Q: What does DFT (PBEsol) give for ScZrGa2 (Pmmm, No. 47) (+2% biaxial strain in the (001) plane, other dimensions held)?
A: The electronic density of states near the Fermi level (within about 0.2 eV) is 0.794 states/eV per atom, the mean carrier speed at the Fermi energy is 3.388 10⁵ m/s, the energy difference ΔE with respect to the unstrained lattice is 8.852 meV/atom and the mean in-plane normal stress in the tension-positive convention is 4.016 GPa.